Compound, Space group, Method, Computed Eg^dir [eV]
MnTcI2Cl4, C2, r²SCAN+U, 1.25